We ran HSE06 on a neutral Rb vacancy in RbCd4P2As (R-3m) (32-atom cell, from the pure elements) (remark: doubtful: it includes the strain energy of another functional's geometry) and found that its formation enthalpy is 2.23 eV.
When a neutral zinc-on-cadmium antisite defect (site 1 of 3) in triclinic Cd3STe5Zn3 (P1, no. 1) (vs. pure elements, 24 atoms/cell) is calculated with rev-vdW-DF2 (remark: doubtful: it includes the strain energy of another functional's geometry), the formation enthalpy is -0.13 eV.
We ran PET-OMat-S (machine-learned potential) on a neutral Mo-on-Se antisite (site 4 of 4) in Mo4SSe4Te3 (Cm) (24-atom cell, from the pure elements) (remark: doubtful: it includes the strain energy of another functional's geometry) and found that its formation enthalpy is 4.95 eV.
We ran PET-OMat-S (machine-learned potential) on a neutral ruthenium-site vacancy in tetragonal In5LaRu (P4/mmm, no. 123) (vs. pure elements, 28 atoms/cell) and found that its formation enthalpy is 0.54 eV.
When a neutral Cl vacancy (site 3 of 3) in TiCl3 (C2/c) (32-atom cell, Ti-rich) is calculated with r2SCAN+D3(BJ)-ATM, the formation enthalpy is 0.64 eV.
We ran PBEsol on a neutral aluminum-site vacancy in tetragonal Al4Co2NiRu (P4/mmm, no. 123) (vs. pure elements, 32 atoms/cell) and found that its formation enthalpy is 3.65 eV.
We ran HSE06 on a neutral tungsten-site vacancy (next to 8 Al and 4 Cu) in tetragonal Al10Cu2MoW3 (P4/mmm, no. 123) (vs. pure elements, 32 atoms/cell) (remark: doubtful: it includes the strain energy of another functional's geometry) and found that its formation enthalpy is 2.11 eV.
When a neutral gallium-site vacancy (site 2 of 2) in trigonal AlGaN2 (P3m1, no. 156) (vs. pure elements, 32 atoms/cell) is calculated with r2SCAN, the formation enthalpy is 7.41 eV.
We ran r2SCAN on a neutral carbon interstitial defect in tetragonal FeGe2LaRu (I-4m2, no. 119) (vs. pure elements, 25 atoms/cell) (remark: doubtful: the cells may be in different spin or electronic states, so their differences needn't come from the stated change) and found that its formation enthalpy is 1.42 eV.
When a neutral La-on-Ga antisite in La2Ir3Ga (R-3m) (24-atom cell, from the pure elements) is calculated with PBEsol, the formation enthalpy is 2.20 eV.
When a neutral aluminum-site vacancy (next to 3 Cu and 3 Pt) in trigonal Al6CuNiPt2 (P3m1, no. 156) (vs. pure elements, 30 atoms/cell) is calculated with r2SCAN, the formation enthalpy is 1.73 eV.
When a neutral copper-on-gold antisite defect in monoclinic AuCu4Si (C2/m, no. 12) (vs. pure elements, 24 atoms/cell) is calculated with HSE06 (remark: doubtful: it includes the strain energy of another functional's geometry), the formation enthalpy is 0.24 eV.
We ran MS1 on a neutral aluminum-on-zinc antisite defect (9-fold site) in rhombohedral Al2Zn13 (R-3m, no. 166) (in the zinc-rich limit, using a cell of 30 atoms) (remark: doubtful: it includes the strain energy of another functional's geometry) and found that its formation enthalpy is -1.04 eV.
We ran TM on a neutral cobalt-on-aluminum antisite defect (12-fold site) in tetragonal Al5CoHf (P4/mmm, no. 123) (vs. pure elements, 28 atoms/cell) (remark: doubtful: it includes the strain energy of another functional's geometry) and found that its formation enthalpy is -0.43 eV.
We ran MACE-MPA-0 (machine-learned potential) on a neutral silver-site vacancy in tetragonal AgPt4Zn5 (P4/mmm, no. 123) (vs. pure elements, 40 atoms/cell) and found that its formation enthalpy is 0.57 eV.
We ran HSE06 on a neutral Ga-on-Ni antisite (site 2 of 3) in La2Ni4InGa3 (P-4m2) (30-atom cell, from the pure elements) (remark: doubtful: it includes the strain energy of another functional's geometry) and found that its formation enthalpy is -0.11 eV.
When a neutral titanium-site vacancy in tetragonal S2Ti (I4/m, no. 87) (in the sulfur-rich limit, using a cell of 36 atoms) is calculated with SevenNet-0+D3(BJ) (machine-learned potential), the formation enthalpy is 1.23 eV.
We ran MACE-MPA-0 (machine-learned potential) on a neutral Al vacancy in Pd5Al2 (P-1) (28-atom cell, Al-rich) and found that its formation enthalpy is 3.03 eV.
We ran r2SCAN on a neutral tellurium-on-lead antisite defect (site 5 of 6) in monoclinic Cd2Pb6SeTe7 (Pm, no. 6) (vs. pure elements, 32 atoms/cell) and found that its formation enthalpy is 1.65 eV.
When a neutral boron-site vacancy in hexagonal BO3Tl3 (P63/m, no. 176) (vs. pure elements, 28 atoms/cell) is calculated with HSE06 (remark: doubtful: it includes the strain energy of another functional's geometry), the formation enthalpy is 9.77 eV.
When a neutral silicon-on-germanium antisite defect in orthorhombic C5GeSi6 (C222, no. 21) (vs. pure elements, 48 atoms/cell) is calculated with r2SCAN, the formation enthalpy is -0.28 eV.
We ran PET-OMAD-S (machine-learned potential) on the neutral phosphorus self-interstitial in trigonal Al2GaN2P (P3m1, no. 156) (vs. pure elements, 24 atoms/cell) and found that its formation enthalpy is 3.25 eV.
When a neutral barium-site vacancy in monoclinic Ba2CoO7Si2 (vs. pure elements, 24 atoms/cell) is calculated with HSE06, the formation enthalpy is 7.89 eV.
When a neutral O interstitial in MnVP2O8F2 (P-1) (28-atom cell, from the pure elements) is calculated with r2SCAN+rVV10 (remark: doubtful: it includes the strain energy of another functional's geometry), the formation enthalpy is 1.88 eV.